We ran DFT (r2SCAN) on rhombohedral BaNi$_6$Al$_{12}$ (space group R-3m) and found that its absorption cross section per particle volume (C$_{abs}$/V) for a small sphere immersed in water, 400 to 700 nm is 13 μm²/μm³ and its absorption cross section per particle volume (C$_{abs}$/V) for a small sphere immersed in water, 700 to 1350 nm is 4.5 μm²/μm³.